Simulation summary

We ran r2SCAN on a neutral hafnium vacancy defect (site 2 of 2) in rhombohedral BaHf₄S₈ in R3̄m, no. 166 (26-atom cell, from the pure elements) and found that its formation energy is 5.7 eV.

When an antimony-on-germanium substitution (site 2 of 3) in monoclinic Ge₅Te₆ in C2/m, no. 12 (1 in 15) is calculated with LDA (remark: doubtful: it includes the strain energy of another functional's geometry), the substitution energy is 0.0 eV.

We ran r²SCAN+rVV10 on Ba3Hf3As2P4 in P-1 and found that its formation energy is -1.3 eV/atom.

We ran r2SCAN on Sc3BiTe2 in Immm and found that its volume is 26 Å³/atom.

When hexagonal AcAt₃ in P6₃/m, no. 176 is calculated with sX-LDA, the computed band gap is 3.1 eV.

When a cobalt-on-germanium substitution in kesterite-type Cu₂ZnGeTe₄ (1 in 4) is calculated with r2SCAN (remark: doubtful: the moment doesn't fit the electron count, so bands are partly filled on this k-mesh), the net spin moment of the cell is 1.728 μB and the largest spin moment on one atom is 2.112 μB.

We ran vdW-DF-cx on ScAg3P2O8 in C2/m and found that its electron effective mass is 0.48 m_e.

When the (101̄0) hexagonal HfZr₂ surface in P6/mmm, no. 191 (4.3 Å film) is calculated with r2SCAN, the surface energy is 2.1 J/m2.